Simulation summary

Crystal; Space group; Theory; L* (CIELAB colour); Color coordinate a*; CIELAB b*; Chroma (C*ab)
Y2AuIn; Fm-3m; r2SCAN; 74; -1; -3; 3
LaIr2Si2N; I4/mmm; r2SCAN; 65; 0.00; 0.00; 0.00
SrAu4As2; P42/mnm; r2SCAN; 75; 0.00; 0.00; 0.00
LaV2Ir2; I4/mmm; r2SCAN; 78; -3; 10; 11
Y4Pd3Pt; Pm; r2SCAN; 75; 2; 3; 3
PtCuZn2; I4/mmm; r2SCAN; 85; 0.00; 20; 21
Hf3Zr3GeSb2; P-62m; r2SCAN; 80; -2; 20; 20
NaIr3B2; P6/mmm; r2SCAN; 66; 5; -7; 9
CaAg3Zn; I4mm; r2SCAN; 92; -1; 2; 2
Mg6Pd10Ag; P-31m; r2SCAN; 81; 1; 4; 4
LaPdCuGe2; I-4m2; r2SCAN; 72; -1; 2; 2
Th2AuSi3; P-6m2; r2SCAN; 79; 0.00; 5; 5
EuNpN3; Imma; r2SCAN; 67; -2; 1; 2
SrScMgPt2; I-4m2; r2SCAN; 72; 2; 7; 7
delta-Ni5Ga3; -; r2SCAN; 81; 0.00; 11; 11
NdIrGe2; Immm; r2SCAN; 71; 1; -1; 2
ScNb; P21/m; r2SCAN; 83; 0.00; 0.00; 0.00
BaPdZn2Ga; Imm2; r2SCAN; 82; 3; 6; 6
CsK2Pt3P2; R-3m; r²SCAN+rVV10; 69; -1; 13; 13
ZrTi6Sb6; P6/mmm; r2SCAN; 76; 0.00; 2; 2
Mg8Ga2Sn; C2/m; r2SCAN; 89; -1; -2; 2
Y2Ni3PdAs4; P-4m2; r2SCAN; 76; -2; 1; 2
V2WMoC3; Cm; r2SCAN; 78; 0.00; 1; 1
Ba2PtAu; P21/m; r2SCAN; 68; 5; -3; 6
DyCo2B2; I4/mmm; r2SCAN; 75; 1; 9; 9
Ta4C3; C2/m; r2SCAN; 78; 0.00; 5; 5
Li3CmAs2; P-3m1; r2SCAN; 69; -2; 6; 6
La3YBi5; P63/mcm; r²SCAN+rVV10; 76; -2; 3; 4
Rh6Zn5Si; Immm; r2SCAN; 76; -2; -1; 2
HfZr2B6; P6/mmm; r2SCAN; 77; 0.00; 2; 2
Sc3SeS2; Immm; r2SCAN; 80; -2; 48; 48
Y3PtAl3Ge2; P-62m; r2SCAN; 76; 0.00; -3; 3